DFT results

[WC] SnGeSi4N8 [R3m], V_N⁰ (next to 3 Si and 1 Sn), 28-atom simulation cell: computed largest energy gap near the Fermi level = 0.664 eV, computed energy gap between occupied and unoccupied states = 0.000 eV
[PBE0] CaF2 [I4/mmm], +1% biaxial strain in the (001) plane: computed largest energy gap near the Fermi level = 9.776 eV, computed energy gap between occupied and unoccupied states = 9.776 eV [observed: unstrained CaF2 (Fm-3m): band gap = 12.5 eV]
[LAK] 6H-SiC, P_C (site 3 of 3), 1-in-24 replacement: computed largest energy gap near the Fermi level = 1.467 eV, computed energy gap between occupied and unoccupied states = 0.000 eV [observed: undoped SiC (6H, P63mc): band gap = 3.05 eV]
[HSEsol] Cr2Rb3Cl9 [P6_3/mmc], V_Rb⁰ (12-fold site), 28-atom simulation cell: computed largest energy gap near the Fermi level = 2.759 eV, computed energy gap between occupied and unoccupied states = 0.282 eV, total spin magnetic moment of the cell = 11 Bohr magnetons, maximum site-projected spin moment = 2.666 Bohr magnetons